Simulation summary

1. Al3GaY3P7 (R3m, No. 160): PBEsol (remark: doubtful) hole mass (harmonic mean over directions) 2.013 m_e
2. ZnCd3Se2Te2 (R3m, No. 160): r²SCAN hole mass (harmonic mean over directions) 0.267 m_e
3. Ga2TeS (R3m, No. 160): r2SCAN+D3(BJ) hole mass (harmonic mean over directions) 0.424 m_e
4. TiZrGe2O8 (I-4, No. 82), +1.2% equibiaxial strain in (001): r²SCAN hole mass (harmonic mean over directions) 1.034 m_e, energy relative to the unstrained cell 4.308 meV/atom, mean in-plane stress, positive in tension 5.695 GPa
5. litharge (PbO), [100], [001] shear strain component = +4.5%: TASK hole mass (harmonic mean over directions) 2.570 m_e
6. AlK2H5 (P4/mmm, No. 123): r²SCAN hole mass (harmonic mean over directions) 0.955 m_e, shear modulus (Hill average) 16.28 GPa, Young's modulus (Hill average) 39.24 GPa, elastic constant C11 46.18 GPa, elastic constant C12 0.88 GPa
7. Y4C3 (I-43d, No. 220), pressure: 3 GPa: mTASK hole mass (harmonic mean over directions) 0.223 m_e
8. AsOF (P21), +0.5% biaxial strain in the (010) plane: AK13 hole mass (harmonic mean over directions) 2.141 m_e
9. Al2GaInCu4S8 (Amm2, No. 38), +2% [100] uniaxial strain, lateral dimensions fixed: PBEsol hole mass (harmonic mean over directions) 0.401 m_e, energy relative to the unstrained cell 3.064 meV/atom, uniaxial stress, positive in tension 2.766 GPa
10. BaAl2ZrO6 (R32), at 12 GPa: r²SCAN hole mass (harmonic mean over directions) 0.997 m_e
11. PbBa2SrTe4 (P2/m, No. 10): PBEsol hole mass (harmonic mean over directions) 0.533 m_e, shear modulus (Hill average) 19.30 GPa, Young's modulus (Hill average) 49.05 GPa, Poisson's ratio (Hill average) 0.271, longitudinal speed of sound in a polycrystal 3.239 km/s
12. HP1-SiS2, [010], [100] shear strain component = +2.4%: rev-vdW-DF2 hole mass (harmonic mean over directions) 1.382 m_e, energy relative to the unstrained cell 0.479 meV/atom, shear stress 0.284 GPa
13. PtHfS3Te (P3m1, No. 156): r2SCAN+rVV10 hole mass (harmonic mean over directions) 1.911 m_e
14. YOI (R-3m), -1.2% biaxial strain in the (0001) plane: r2SCAN+D3(BJ) hole mass (harmonic mean over directions) 0.661 m_e, energy relative to the unstrained cell 3.420 meV/atom, mean in-plane stress, positive in tension -1.881 GPa
15. Al5Sb3Se3 (Pmm2): LDA hole mass (harmonic mean over directions) 0.266 m_e
16. KBaP (F-43m), -2.4% biaxial strain in the (110) plane: LDA (remark: doubtful) hole mass (harmonic mean over directions) 1.074 m_e